{"compound": "ZrWAlC", "space_group": "P3m1", "system": "P3m1 order with 33% unlike pairs", "method": "GGA-PBE", "density of states N(E) averaged over approximately EF ± 0.4 eV [states/eV per atom]": 0.458}